First-principles data

According to r2SCAN+rVV10, PdO2 (space group #58) has a theoretical density of 7.00 g/cc, a decomposition energy (negative if stable) of 24 meV/atom and a cohesive energy of the solid of 3.86 eV per atom. When PdO2 (rutile, P42/mnm) is measured, the density is 7.44 g/cm³ (powder, pycnometric).